Q: What does r2SCAN+rVV10 give for LiTlCdTe2 (C2/m)?
A: The average volume of lithium atoms by Bader partitioning is 4.0 Å3, the average volume of thallium atoms by Bader partitioning is 33.8 Å3, the average volume of cadmium atoms by Bader partitioning is 23.4 Å3 and the average volume of tellurium atoms by Bader partitioning is 46.0 Å3.

Task: estimate the r2SCAN result for V3Fe3C (Fd-3m).
Answer: average volume of vanadium atoms by Bader partitioning 9.9 Å3, average volume of iron atoms by Bader partitioning 13.0 Å3 and average volume of carbon atoms by Bader partitioning 11.2 Å3

Q: What does r2SCAN give for ScTi2Ru3 (P4/mmm)?
A: The average volume of scandium atoms by Bader partitioning is 9.8 Å3, the average volume of titanium atoms by Bader partitioning is 9.2 Å3 and the average volume of ruthenium atoms by Bader partitioning is 20.6 Å3.

Q: What does r2SCAN give for CmSiS3 (P21/c)?
A: The Bader basin volume averaged over Cm sites is 19.8 Å3, the average volume of silicon atoms by Bader partitioning is 8.0 Å3 and the average volume of sulfur atoms by Bader partitioning is 27.6 Å3.

Q: What does r2SCAN give for YIr3Si2 (Imma)?
A: The average volume of yttrium atoms by Bader partitioning is 14.6 Å3, the average volume of iridium atoms by Bader partitioning is 20.8 Å3 and the average volume of silicon atoms by Bader partitioning is 9.4 Å3.

Task: estimate the r2SCAN result for CoPt5 (C2/m).
Answer: average volume of cobalt atoms by Bader partitioning 10.0 Å3 and average volume of platinum atoms by Bader partitioning 15.7 Å3

Task: estimate the r2SCAN result for HfTi2As (Cmcm).
Answer: average volume of hafnium atoms by Bader partitioning 18.8 Å3, average volume of titanium atoms by Bader partitioning 14.1 Å3 and average volume of arsenic atoms by Bader partitioning 23.0 Å3

Task: estimate the r2SCAN result for Mg2InAl (R-3m).
Answer: average volume of magnesium atoms by Bader partitioning 8.0 Å3, average volume of indium atoms by Bader partitioning 34.9 Å3 and average volume of aluminum atoms by Bader partitioning 34.4 Å3

Task: estimate the r2SCAN result for BiZr2O2 (I4/mmm).
Answer: average volume of bismuth atoms by Bader partitioning 32.3 Å3, average volume of zirconium atoms by Bader partitioning 13.2 Å3 and average volume of oxygen atoms by Bader partitioning 11.3 Å3

Q: What does r2SCAN+U+rVV10 give for Mn3Sb2O4Br4 (Cmce)?
A: The average volume of manganese atoms by Bader partitioning is 12.4 Å3, the average volume of antimony atoms by Bader partitioning is 23.2 Å3, the average volume of oxygen atoms by Bader partitioning is 15.1 Å3 and the average volume of bromine atoms by Bader partitioning is 37.8 Å3.

Q: What does r2SCAN give for barium metastannate (Pnma)?
A: The average volume of barium atoms by Bader partitioning is 25.6 Å3, the average volume of tin atoms by Bader partitioning is 12.8 Å3 and the average volume of oxygen atoms by Bader partitioning is 17.7 Å3.

Q: What does r2SCAN give for Y3Al2Ge4 (P-1)?
A: The average volume of yttrium atoms by Bader partitioning is 16.6 Å3, the average volume of aluminum atoms by Bader partitioning is 11.1 Å3 and the average volume of germanium atoms by Bader partitioning is 28.8 Å3.